trigonal C4GeNb2Ti (space group P3m1) was studied in vdW-DF3-opt2, where its computed electronic band gap equals 0.00 eV.